{"formula": "gas-phase Rh(Me-amd)(CO)2 + CH3SH → Rh(CH3S)(CO)2 + HMe-amd", "case": "HMe-amd: N,N'-dimethylacetamidine, Me-amd: N,N'-dimethylacetamidinate", "xc": "ωB97X-D3(BJ)", "ΔrS(298 K, 1 bar) [J/(mol K)]": 13.4, "zero-point energy correction to the reaction enthalpy [kJ mol⁻¹]": 6.8}
{"formula": "metathesis reaction ScH2Cl + SiH4 → ScH3 + SiH3Cl in the gas phase", "xc": "ωB97X-D3(BJ)", "ΔrS(298 K, 1 bar) [J/(mol K)]": -0.9, "zero-point energy correction to the reaction enthalpy [kJ mol⁻¹]": -4.6}
{"formula": "gas-phase protolysis WH2Cp2 + CH3CH(CH3)OH → WH(CH3CH(CH3)O)Cp2 + H2", "xc": "ωB97X-D3(BJ)", "ΔrS(298 K, 1 bar) [J/(mol K)]": -63.5, "zero-point energy correction to the reaction enthalpy [kJ mol⁻¹]": -18.9}
{"formula": "gas-phase protolysis Rh(C2H4)2(acac) + PH3 → Rh(C2H4)2(PH2) + Hacac", "case": "Hacac: acetylacetone (enol), acac: acetylacetonate", "xc": "ωB97X-D3(BJ)", "ΔrS(298 K, 1 bar) [J/(mol K)]": 47.4, "zero-point energy correction to the reaction enthalpy [kJ mol⁻¹]": 4.9}
{"formula": "gas-phase oxidative-addition pathway from RhCl(CO) + HBr to RhHBrCl(CO)", "xc": "ωB97X-D3(BJ)", "ΔrS(298 K, 1 bar) [J/(mol K)]": -131.5, "zero-point energy correction to the reaction enthalpy [kJ mol⁻¹]": 9.8}
{"formula": "metathesis reaction Ti(CH3)Cl3 + BCl3 → TiCl4 + BCl2CH3 in the gas phase", "xc": "ωB97X-D3(BJ)", "ΔrS(298 K, 1 bar) [J/(mol K)]": -3.3, "zero-point energy correction to the reaction enthalpy [kJ mol⁻¹]": 5.2}
{"formula": "the gas-phase ligand exchange InCl3 + Si(CH3)3(N(CH3)2) → In(N(CH3)2)Cl2 + SiCl(CH3)3", "xc": "ωB97X-D3(BJ)", "ΔrS(298 K, 1 bar) [J/(mol K)]": 1.4, "zero-point energy correction to the reaction enthalpy [kJ mol⁻¹]": -0.7}
{"formula": "the gas-phase abstraction Cu(Me-amd) + OH → Cu(CH3NC(CH3)NCH2) + H2O", "case": "Me-amd: N,N'-dimethylacetamidinate", "xc": "ωB97X-D3(BJ)", "ΔrS(298 K, 1 bar) [J/(mol K)]": -4.6, "zero-point energy correction to the reaction enthalpy [kJ mol⁻¹]": 1.9}